Calculated properties

r2SCAN+SOC run on orthorhombic C6MoNb2W3 [Pmm2], neutral Va_W defect (site 3 of 3), supercell of 48 atoms finished: D(E) averaged from about 0.4 eV below to about 0.4 eV above E_F = 0.412 states/eV per atom
hybrid DFT (HSE06) run on tetragonal F6HgNaRb2 [I4/m], Cs_Rb defect, doped with 25% cesium (remark: doubtful: the average over energy may be far from the value at the Fermi level itself, and can even change the other way) finished: D(E) averaged from about 0.4 eV below to about 0.4 eV above E_F = 0.279 states/eV per atom
hybrid DFT (HSE06) run on hexagonal AuN2SbTi4 [P-6m2], Sn_Sb defect, substitution level 1/4 finished: D(E) averaged from about 0.4 eV below to about 0.4 eV above E_F = 0.535 states/eV per atom
hybrid DFT (HSE06) run on TlNiO3 [Pnma] finished: D(E) averaged from about 0.4 eV below to about 0.4 eV above E_F = 0.101 states/eV per atom, spin polarization around the Fermi energy = 100 %, largest local magnetic moment (spin contribution) = 1.206 μB
rev-vdW-DF2 run on monoclinic Pt2Se5TaTe [Cm] finished: D(E) averaged from about 0.4 eV below to about 0.4 eV above E_F = 0.370 states/eV per atom
r2SCAN+SOC run on Pt7PdGe2Si6 [Pm] finished: D(E) averaged from about 0.4 eV below to about 0.4 eV above E_F = 0.254 states/eV per atom
DFT (LDA) run on AgCuAl3 [P-3m1] finished: D(E) averaged from about 0.4 eV below to about 0.4 eV above E_F = 0.305 states/eV per atom
MS-PBEl run on tetragonal Cr5Ir [P4/mmm] (remark: doubtful) finished: D(E) averaged from about 0.4 eV below to about 0.4 eV above E_F = 0.654 states/eV per atom, spin polarization around the Fermi energy = 67.24 %, largest local magnetic moment (spin contribution) = 2.418 μB
DFT (r2SCAN) run on CoPd2CuO [P4/mmm] finished: D(E) averaged from about 0.4 eV below to about 0.4 eV above E_F = 0.473 states/eV per atom, spin polarization around the Fermi energy = -54.76 %, largest local magnetic moment (spin contribution) = 1.819 μB
DFT (PBEsol) run on tetragonal AuV [P4/nmm], neutral O_i defect, supercell of 32 atoms finished: D(E) averaged from about 0.4 eV below to about 0.4 eV above E_F = 1.016 states/eV per atom
hybrid DFT (HSE06) run on cubic In2Pt [Fm-3m], Ge_In defect, substitution level 1/16 finished: D(E) averaged from about 0.4 eV below to about 0.4 eV above E_F = 0.364 states/eV per atom
PBEsol+SOC run on hexagonal Mg5Ni [P-62m], Pt_Ni defect, substitution level 1/6 finished: D(E) averaged from about 0.4 eV below to about 0.4 eV above E_F = 0.427 states/eV per atom
r2SCAN+rVV10 run on monoclinic NiSi8Ti4Zr3 [Pm], neutral Va_Si defect (site 4 of 8), supercell of 32 atoms finished: D(E) averaged from about 0.4 eV below to about 0.4 eV above E_F = 0.558 states/eV per atom
DFT (r2SCAN) run on monoclinic HfS4Zr7 [Cm] (remark: doubtful: the average over energy may be far from the value at the Fermi level itself, and can even change the other way) finished: D(E) averaged from about 0.4 eV below to about 0.4 eV above E_F = 0.468 states/eV per atom
HSEsol run on rhombohedral Ag6O8Te [R-3] finished: D(E) averaged from about 0.4 eV below to about 0.4 eV above E_F = 0.299 states/eV per atom
DFT (r2SCAN) run on trigonal C3Cr2N3Ti4 [P3m1], neutral Cr_Ti defect (site 4 of 4), supercell of 48 atoms finished: D(E) averaged from about 0.4 eV below to about 0.4 eV above E_F = 0.272 states/eV per atom, spin polarization around the Fermi energy = 6.47 %, net μ_spin per cell = 21.9 μB, largest local magnetic moment (spin contribution) = 2.463 μB
DFT (r2SCAN) run on tetragonal Al9NbTa2 [I4/mmm], Pb_Al defect (site 4 of 4), substitution level 1/36 finished: D(E) averaged from about 0.4 eV below to about 0.4 eV above E_F = 0.157 states/eV per atom
hybrid DFT (HSE06) run on hexagonal CGaV2 [P63/mmc] finished: D(E) averaged from about 0.4 eV below to about 0.4 eV above E_F = 0.421 states/eV per atom
DFT (r2SCAN) run on trigonal C3Nb5W [P3m1], Mo_W defect, substitution level 1/4 finished: D(E) averaged from about 0.4 eV below to about 0.4 eV above E_F = 0.395 states/eV per atom
SG4 run on tetragonal BaSr15 [P4/mmm] finished: D(E) averaged from about 0.4 eV below to about 0.4 eV above E_F = 1.393 states/eV per atom
hybrid DFT (HSE06) run on monoclinic PdSb4Si2Ti8 [C2], neutral Pd_Si defect, supercell of 30 atoms finished: D(E) averaged from about 0.4 eV below to about 0.4 eV above E_F = 0.602 states/eV per atom
DFT (PBEsol) run on D03 Fe3Ga (remark: doubtful: the average over energy may be far from the value at the Fermi level itself, and can even change the other way) finished: D(E) averaged from about 0.4 eV below to about 0.4 eV above E_F = 0.992 states/eV per atom, spin polarization around the Fermi energy = -24.43 %
rev-vdW-DF2 run on orthorhombic NbPd2 [Immm] finished: D(E) averaged from about 0.4 eV below to about 0.4 eV above E_F = 0.626 states/eV per atom
DFT (PBEsol) run on tetragonal Co2CuTa [P4/mmm] finished: D(E) averaged from about 0.4 eV below to about 0.4 eV above E_F = 0.293 states/eV per atom
DFT (PBEsol) run on La2Y2Sn2O [I4/mmm], neutral Sn vacancy, 35-atom cell finished: D(E) averaged from about 0.4 eV below to about 0.4 eV above E_F = 0.858 states/eV per atom
DFT (LDA) run on MgScGa [P31m] finished: D(E) averaged from about 0.4 eV below to about 0.4 eV above E_F = 0.471 states/eV per atom
hybrid DFT (HSE06) run on tetragonal AgAlZr2 [P4/mmm] finished: D(E) averaged from about 0.4 eV below to about 0.4 eV above E_F = 0.648 states/eV per atom
SG4 run on tetragonal AgPtY2 [P4/mmm] finished: D(E) averaged from about 0.4 eV below to about 0.4 eV above E_F = 0.693 states/eV per atom
hybrid DFT (HSE06) run on tetragonal CCoLa2Mg [P4/mmm], neutral Va_La defect, supercell of 30 atoms finished: D(E) averaged from about 0.4 eV below to about 0.4 eV above E_F = 0.522 states/eV per atom
DFT (r2SCAN) run on orthorhombic CoGa4La2Ru3 [C222] (remark: doubtful: the average over energy may be far from the value at the Fermi level itself, and can even change the other way) finished: D(E) averaged from about 0.4 eV below to about 0.4 eV above E_F = 0.659 states/eV per atom
hybrid DFT (HSE06) run on tetragonal Ba2CuGa3Ge4 [P-4m2], neutral H_i defect, supercell of 30 atoms finished: D(E) averaged from about 0.4 eV below to about 0.4 eV above E_F = 0.238 states/eV per atom
DFT (LDA) run on trigonal Pd2Se3Sn [P-3], neutral Va_Se defect, supercell of 36 atoms finished: D(E) averaged from about 0.4 eV below to about 0.4 eV above E_F = 0.462 states/eV per atom